First-principles data

According to HSE06, the Si dangling bond with one O and two C back-bonds close to the interface between a SiO2 overlayer and 3C-SiC(001) (0.8 Å into the 3C-SiC from interface 2) (remark: one site in one model; shallow levels aren't counted) has a stable charge with the Fermi level at the VBM of 3C-SiC of 1 e and a stable charge with the Fermi level at the CBM of 3C-SiC of 0.00 e.